We ran DFT (PBEsol) on the band of the symmetric N-H stretch of NH2 bonded to Si (one mode per cell) at the reacting site before the step N-MoF5* + NH3 → N-MoF4(NH2)* + HF (earlier: MoF6 binds at N-H and loses F as HF; one surface proton had also moved) on NH2/NH-terminated β-Si3N4(0001) (6.0 NH2 nm⁻², 6.0 NH nm⁻²) (cell area 1.5 nm²) (remark: such values missed their lab check in r2SCAN+rVV10) and found that its vibrational frequency in the harmonic approximation is 3407 cm-1.
We ran DFT (PBEsol) on the band of the Ti-F stretch of F bonded to Ti (mixed with the motion of the slab's own bonds; one mode per cell) on fluorinated rutile TiO2(110), with 5.2 terminal F and 5.2 bridging F per nm² (1.1 nm² cell) (remark: such values missed their lab check in r2SCAN+rVV10; one of several forms of this termination) and found that its vibrational frequency in the harmonic approximation is 757 cm-1.
When the Ca_Zr–H_i complex in monoclinic ZrO2 in P21/c (charge -1, C1 symmetry, local vibrational mode: the highest of 2, mainly a stretch of O-H) is calculated with HSE06 at r2SCAN's lattice (remark: rough, as the stretch pulls hard on its neighbours), the vibrational frequency in the harmonic approximation is 3360 cm-1.
When the C_O–N_O complex in alpha-quartz SiO2 in P3221 (charge 0, C1 symmetry, local vibrational mode: the 2nd highest of 2, shared by the defect's C and N, in a phonon gap) is calculated with RPBE at r2SCAN's lattice (remark: its lab check passed, but had no case like this), the vibrational frequency in the harmonic approximation is 924 cm-1.
We ran r2SCAN meta-GGA on interstitial H next to interstitial H in diamond cubic Si in Fd-3m (charge 0, nearly D2d symmetry, local vibrational mode: the 2nd highest of 4, mainly a rattling of the whole H2 molecule) and found that its vibrational frequency in the harmonic approximation is 727 cm-1, its harmonic frequency calculated in the 64-atom host supercell with one k-point is 758 cm-1 and its harmonic frequency with both H atoms of the defect replaced by D is 533 cm-1.
When the band of the Hf-N stretch of N bonded to two C and Hf (mixed with the skeletal bend at CH2 bonded to C and N; the 3rd highest in wavenumber of 3 such; one mode per cell) at the reacting site after the step O-H* + Hf(NEtMe)4 → O-Hf(NEtMe)3* + HNEtMe on OH/H-terminated Ge(100)-(2×1) (one of each per dimer, all OH on the same side of the dimer row) (cell area 1.3 nm²) is calculated with DFT (PBEsol) (remark: the product may have lower forms), the vibrational frequency in the harmonic approximation is 385 cm-1.
When gaseous CdH2⁺ (doublet, cation of: cadmium dihydride) is calculated with ωB97X-D3(BJ), the ω_1 (harmonic, 3 modes in ascending order) is 258 cm-1, the ω_2 (harmonic, 3 modes in ascending order) is 895 cm-1 and the ω_3 (harmonic, 3 modes in ascending order) is 1419 cm-1.
We ran HSE06 at r2SCAN's lattice on vanadium (V, which isn't a vacancy) on Si's site next to interstitial H in 4H-SiC in P63mc (4H polytype, charge 0, Cs symmetry, local vibrational mode: the 3rd highest of 3, in a phonon gap) (remark: its lab check passed, but had no case like this) and found that its vibrational frequency in the harmonic approximation is 664 cm-1.